PET-OMat-S (machine-learned potential) run on BiSnCuCo in #156 (remark: without LO-TO splitting) finished: highest optical phonon frequency at Γ = 211 cm⁻¹